{"formula": "Ni substituting for one N atom in the first atomic plane of the N-terminated (10-11) surface of TaN in the ε phase", "xc": "rev-vdW-DF2", "h_Ni above the clean-surface top atomic plane [Å]": 0.71, "Ni offset from the lattice site [Å]": 0.74, "Ni–Ta nearest-neighbour distance [Å]": 2.43, "Ni–N nearest-neighbour distance [Å]": 2.93, "Bader charge on Ni [e]": -0.68, "largest host-lattice atomic displacement u_max [Å]": 0.07}